HfV₂O₆ (Cm) by r2SCAN+U => shear elastic modulus 79.1 GPa, E 206 GPa, Poisson's ratio 0.30, mass density 6.20 g/cc, bulk modulus of elasticity 168 GPa, Ranganathan–Ostoja-Starzewski anisotropy index 0.71
Tl₄Se₂S (Cmcm) by r2SCAN+rVV10 => E_f -0.35 eV per atom